compound	space group	system	theory	remark	result	measured
VTa2NbC4	R-3m, rhombohedral	-	HSE	-	calculated E_gap 0.00 eV	-
YZrCu4Si4	P4/mmm	Fe substituting for Cu, 25% Fe	MS-B86bl	-	density of states within about 0.4 eV of the Fermi energy 0.338 states/eV per atom; spin polarisation near the Fermi level -3.40 %; total magnetization of the cell 1.45 μ_B; highest spin moment of any atom 1.560 μ_B	-
AuInSTe	Cm, monoclinic	-	r²SCAN	-	density of states within about 0.4 eV of the Fermi energy 0.275 states/eV per atom	-
2H-WS2	-	two-dimensional structure, 3 layers	LDA	-	calculated minimum direct band gap 1.856 eV	bulk WS2 (P63/mmc): smallest direct gap = 2.0 eV (300 K, A exciton transition energy, exciton binding not added)
Sr3GeO5	I4/mcm	Ga substituting for Ge, 1 in 4	r²SCAN	-	ΔE_sub 1.49 eV	-
TiTaV2O6	R3	Mo substituting for V (site 1 of 2), 1 in 8	GGA-PBEsol	-	density of states within about 0.4 eV of the Fermi energy 0.488 states/eV per atom; spin polarisation near the Fermi level 27.24 %; total magnetization of the cell 13.5 μ_B; highest spin moment of any atom 1.432 μ_B	-
LaCoNiAs2	I-4m2, tetragonal	-	HISS	-	density of states within about 0.2 eV of the Fermi energy 0.313 states/eV per atom; spin polarisation near the Fermi level -25.94 %; highest spin moment of any atom 1.501 μ_B	-
Ca2SF2	-	slab cut parallel to the (11-20) plane, about 10 Å thick (on the ordered crystal's own axes), with Zn for the outermost Ca	GGA-PBEsol	-	calculated E_gap 2.52 eV	-
wurtzite BeO	P6_3mc, hexagonal	-	DD-PBE0	-	calculated max. energy gap near EF 11.03 eV; calculated energy gap between occupied and unoccupied states 11.03 eV	band gap = 10.6 eV
TiIrZnGa	F-43m, cubic	Cd_{Ga}, 1 in 8	r²SCAN+D3(BJ)-ATM	-	ΔE_sub 1.13 eV	-
Mo2GaC(11-20)	R3m, rhombohedral	9.0 Å film	HSE	-	calculated E_gap 0.00 eV	bulk Mo2GaC (MAX phase): band gap = 0 eV (a metal, no gap)
Ca8PtIn2	P-1	-	r²SCAN+SOC	-	density of states within about 0.4 eV of the Fermi energy 0.671 states/eV per atom	-
LiAgGa2S4	I-4, tetragonal	neutral V_{Ag}, 32-atom cell, from the pure elements	LAK	doubtful: it includes the strain energy of another functional's geometry	formation enthalpy 1.70 eV	-
Pd3Ni	I4/mmm	Mn substituting for Ni, 1 in 8	r²SCAN	-	density of states within about 0.4 eV of the Fermi energy 1.136 states/eV per atom; spin polarisation near the Fermi level -52.50 %; total magnetization of the cell 17.75 μ_B; highest spin moment of any atom 4.185 μ_B	-
Zr2TiGe2	P4/mbm, tetragonal	-	GGA-PBEsol	-	density of states within about 0.2 eV of the Fermi energy 0.996 states/eV per atom; Hill-averaged shear modulus GH 88.88 GPa; VRH Young's modulus 219.8 GPa; elastic stiffness c11 248.9 GPa; elastic stiffness c12 79.47 GPa; elastic stiffness c13 95.97 GPa	-
Pd5CuSe8	I-4m2	neutral Cu-on-Pd antisite (6-fold site), 28-atom cell, from the pure elements	PET-OMAD-S (machine-learned potential)	-	formation enthalpy 0.68 eV	-